crystal	case	functional	remark	QCC C_Q for Zn-67 [MHz]	asymmetry ηQ of the quadrupole coupling tensor
low-density a-InGaZnO4 (ρ = 5.24 g/cm³)	Zn atom (neighbours O at 1.97, 1.97 and 2.02 Å; H at 1.64 Å; nearest metal Zn at 3.10 Å; 1.64 Å from the defect) at interstitial H (charge -1; as H on metal; nearest metals Zn at 1.6 Å, In at 2.0 Å, Ga at 2.9 Å, Ga at 3.1 Å and In at 3.3 Å)	LAK on r²SCAN geometries	such values missed their lab check; a learned potential made the glass; usually not the lowest form at this charge	9.6	0.24